r2SCAN+D3(BJ) predicts that K2PI5 [I4mm] has a directional harmonic mean hole mass ⟨1/mh*⟩⁻¹ of 1.172 m_e.
r²SCAN predicts that Na2Li2Cl3Br [P4/mmm] has a directional harmonic mean hole mass ⟨1/mh*⟩⁻¹ of 1.242 m_e and a maximum zone-centre phonon frequency ω_max of the modelled cell of 234.4 cm⁻¹.
PBEsol predicts that Cs2MgCdAsP [No. 24] (remark: doubtful) has a directional harmonic mean hole mass ⟨1/mh*⟩⁻¹ of 0.533 m_e.
r2SCAN+rVV10 gives HgAl2Se2Te2 [No. 5] a directional harmonic mean hole mass ⟨1/mh*⟩⁻¹ of 0.337 m_e.
HSE06 gives La2Hf2O7 [No. 12] (remark: doubtful) a directional harmonic mean hole mass ⟨1/mh*⟩⁻¹ of 1.665 m_e.
r2SCAN+rVV10 gives ZrHf2S2Se4 [No. 12] a directional harmonic mean hole mass ⟨1/mh*⟩⁻¹ of 0.296 m_e.
PBEsol predicts that MgZnGeSe2S2 [No. 5] has a directional harmonic mean hole mass ⟨1/mh*⟩⁻¹ of 0.398 m_e, a G_Hill of 21.45 GPa, a Young's modulus E in the Hill approximation of 54.39 GPa, a maximum zone-centre phonon frequency ω_max of the modelled cell of 359.9 cm⁻¹, a ΔH_mix relative to MgZnGeS4 (I-4) and MgZnGeSe4 (I-4) of 4.779 meV per atom and a Poisson's ratio (Voigt–Reuss–Hill average) of 0.268.
LMBJ gives Sc2AlN3 [Pmmn] a directional harmonic mean hole mass ⟨1/mh*⟩⁻¹ of 0.448 m_e.